{"formula": "SiHCl₂* → SiCl₂* + H* on Rh(111)", "xc": "RPBE//rev-vdW-DF2", "remark": "the saddle is mainly another motion than the bond's breaking", "activation energy (E_a) relative to the adsorbed reactant state [eV]": 0.06}
{"formula": "the reaction Ta((CH3)3CN)(N(CH3)2)3(NH)* → Ta((CH3)3CN)(HN(CH3)2)(N(CH3)2)2N* on N-terminated ε-TaN(10-11)", "xc": "RPBE//rev-vdW-DF2", "activation energy (E_a) relative to the adsorbed reactant state [eV]": 1.35}
{"formula": "NH₃* → NH₂* + H* on Ni(111)", "xc": "RPBE//rev-vdW-DF2", "activation energy (E_a) relative to the adsorbed reactant state [eV]": 1.45, "transition-state level on the energy profile, with the gas-phase reactant as zero [eV]": 0.98}
{"formula": "surface reaction SiF₂I₂* → SiF₂I* + I* on the Si-terminated PtSi(011) surface (axes b < a < c)", "xc": "r2SCAN+rVV10//rev-vdW-DF2", "remark": "the same calculation in rev-vdW-DF2 missed its lab check; the barrier may be too low, as DFT didn't follow the whole path", "activation energy (E_a) relative to the adsorbed reactant state [eV]": 0.30, "transition-state level on the energy profile, with the gas-phase reactant as zero [eV]": -0.25}
{"formula": "decomposition of surface-bound Ru(cyclo-CH₂CHCHCHCHCH) to adsorbed Ru and adsorbed cyclo-CH₂CHCHCHCHCH on ruthenium (101̄1)", "xc": "r2SCAN+rVV10//rev-vdW-DF2", "remark": "the same calculation in rev-vdW-DF2 missed its lab check; the barrier may be too low, as DFT didn't follow the whole path", "activation energy (E_a) relative to the adsorbed reactant state [eV]": 0.68}
{"formula": "MoOCl₄* → MoOCl₃* + Cl* on Mo(321) precovered with 10.8 O/nm²", "case": "periodic surface cell of 1.11 square nanometres", "xc": "r2SCAN+rVV10//rev-vdW-DF2", "remark": "the same calculation in rev-vdW-DF2 missed its lab check on clean surfaces' barriers; the layer rearranges into a higher form than its reference, and a lower one may exist; it may split as it lands; the barrier may be too high, as the path starts above the reactants' lowest state", "activation energy (E_a) relative to the adsorbed reactant state [eV]": 0.88}
{"formula": "surface reaction CH₃NC(ads) → CH₃N(ads) + C(ads) on aluminum-terminated γ-TiAl(110)", "xc": "rev-vdW-DF2", "remark": "this method missed its lab check", "activation energy (E_a) relative to the adsorbed reactant state [eV]": 0.81}
{"formula": "CHCHCH* → C₂H₂* + CH* on Si-terminated TaSi₂(101̄2)", "xc": "rev-vdW-DF2", "remark": "this method missed its lab check; the surface itself rearranges", "activation energy (E_a) relative to the adsorbed reactant state [eV]": 0.89}
{"formula": "the reaction SiIN(CH3)2* → SiN(CH3)2* + I* on Si-terminated TiSi(210) (axes b < c < a)", "xc": "r2SCAN+rVV10//rev-vdW-DF2", "remark": "the same calculation in rev-vdW-DF2 missed its lab check", "activation energy (E_a) relative to the adsorbed reactant state [eV]": 0.06}
{"formula": "carbon-depositing step COH* → OH* + C* on the (111) face of platinum", "xc": "optB88-vdW//rev-vdW-DF2", "remark": "the same calculation in rev-vdW-DF2 missed its lab check", "activation energy (E_a) relative to the adsorbed reactant state [eV]": 2.02}
{"formula": "elementary step Al(N(CH₃)₂)(Cp)* → Al(Cp)* + N(CH₃)₂* on the Al/Sc termination of Al₃Sc(111)", "xc": "rev-vdW-DF2", "remark": "this method missed its lab check", "activation energy (E_a) relative to the adsorbed reactant state [eV]": 0.75}
{"formula": "reaction N2* → 2 N* on Mo/N-terminated β-Mo2N(001)", "xc": "RPBE//rev-vdW-DF2", "remark": "the barrier may be too low, as DFT didn't follow the whole path", "activation energy (E_a) relative to the adsorbed reactant state [eV]": 1.45, "transition-state level on the energy profile, with the gas-phase reactant as zero [eV]": 0.90}
{"formula": "reaction cyclo[C(CH3)CH2CH2CHCH]* → MeCpH* + H* on Ir(211)", "case": "MeCpH: 1-methylcyclopentadiene", "xc": "optB88-vdW//rev-vdW-DF2", "remark": "the same calculation in rev-vdW-DF2 missed its lab check", "activation energy (E_a) relative to the adsorbed reactant state [eV]": 0.22}
{"formula": "the reaction CHNH2* → NH2* + CH* on Mo/Si-terminated tetragonal MoSi2(110)", "xc": "optB88-vdW//rev-vdW-DF2", "remark": "the same calculation in rev-vdW-DF2 missed its lab check", "activation energy (E_a) relative to the adsorbed reactant state [eV]": 0.48}
{"formula": "the reaction SiF2CH3* → SiFCH3* + F* on Ni-terminated δ-Ni2Si(100) (axes b < a < c)", "xc": "r2SCAN+rVV10//rev-vdW-DF2", "remark": "the same calculation in rev-vdW-DF2 missed its lab check", "activation energy (E_a) relative to the adsorbed reactant state [eV]": 1.04}
{"formula": "the reaction AlFI* → AlI* + F* on Al/Ir-terminated IrAl(110)", "xc": "optB88-vdW//rev-vdW-DF2", "remark": "the same calculation in rev-vdW-DF2 missed its lab check", "activation energy (E_a) relative to the adsorbed reactant state [eV]": 1.02}
{"formula": "CH₃NH₂_ads → CH₃NH_ads + H_ads on aluminum-terminated theta-phase CuAl₂(001)", "xc": "optB88-vdW//rev-vdW-DF2", "remark": "the same calculation in rev-vdW-DF2 missed its lab check", "activation energy (E_a) relative to the adsorbed reactant state [eV]": 0.89, "transition-state level on the energy profile, with the gas-phase reactant as zero [eV]": -0.25}
{"formula": "CH₃C(CH)NC(CH₃)(O)NC(CH₂)CH₂* → CH₃C(CH)NC(CH₃)NC(CH₂)CH₂* + O* on Cu(111)", "xc": "RPBE//rev-vdW-DF2", "activation energy (E_a) relative to the adsorbed reactant state [eV]": 0.34}
{"formula": "reaction Ni(CH2CHCH2)(Cp)* → Ni(Cp)* + CH2CHCH2* on Ni/Si-terminated NiSi(111)", "xc": "rev-vdW-DF2", "remark": "this method missed its lab check", "activation energy (E_a) relative to the adsorbed reactant state [eV]": 0.48, "transition-state level on the energy profile, with the gas-phase reactant as zero [eV]": -1.44}
{"formula": "the reaction C2H6* → C2H5* + H* on Ru/Si-terminated CsCl-type RuSi(110)", "xc": "optB88-vdW//rev-vdW-DF2", "remark": "the same calculation in rev-vdW-DF2 missed its lab check", "activation energy (E_a) relative to the adsorbed reactant state [eV]": 1.10, "transition-state level on the energy profile, with the gas-phase reactant as zero [eV]": 0.80}
{"formula": "surface dissociation step AlFI* + * → AlF* + I* on Al/Rh-terminated RhAl(110)", "xc": "rev-vdW-DF2", "remark": "this method missed its lab check; a pose with a barely broken bond is lower; DFT didn't follow the whole path", "activation energy (E_a) relative to the adsorbed reactant state [eV]": 0.01}
{"formula": "loss of one CH₃CH(CH₂)CH₃ ligand from Al(CH₃CH(CH₂)CH₃)3I* to form Al(CH₃CH(CH₂)CH₃)2I* + CH₃CH(CH₂)CH₃* on the Al-terminated Al₃Ti(110) facet", "xc": "optB88-vdW//rev-vdW-DF2", "remark": "the same calculation in rev-vdW-DF2 missed its lab check", "activation energy (E_a) relative to the adsorbed reactant state [eV]": 0.94}
{"formula": "CCN* → CN* + C* step on the tetragonal WSi₂(112) surface with Si termination", "xc": "RPBE//rev-vdW-DF2", "activation energy (E_a) relative to the adsorbed reactant state [eV]": 1.68}
{"formula": "WOCl₃* → WCl₃* + O* on W(110)", "xc": "RPBE//rev-vdW-DF2", "remark": "the saddle has no imaginary mode on a rigid slab; further bonds break past the saddle", "activation energy (E_a) relative to the adsorbed reactant state [eV]": 0.94}
{"formula": "the reaction Ti(NH3)F4* → TiF4* + NH3* on N/Ti-terminated TiN(100)", "xc": "optB88-vdW//rev-vdW-DF2", "remark": "the same calculation in rev-vdW-DF2 missed its lab check", "activation energy (E_a) relative to the adsorbed reactant state [eV]": 1.22}
{"formula": "the reaction CH3N(CH)CHCN(CH2)CH3* → CH3N(C)CHCN(CH2)CH3* + H* on Co(0001)", "xc": "RPBE//rev-vdW-DF2", "activation energy (E_a) relative to the adsorbed reactant state [eV]": 0.61}